Simulation summary

defect of charge +2 consisting of holes self-trapped as a peroxide in amorphous InGaZnO4 obtained by cooling at 270 kelvin per picosecond, charge +2, as a peroxide ion, with O bonded to Zn at 1.99 Å, In at 2.19 Å, Zn at 2.21 Å, and O bonded to Ga at 1.86 Å, Zn at 1.96 Å
functional: r2SCAN
remark: a learned potential made the glass; the holes would rather be in the valence band
bond distance R_O–O: 1.507 angstrom
highest local vibrational mode frequency of the defect (harmonic, frozen host): 845 cm^-1
average net Bader charge on that O: -0.71 e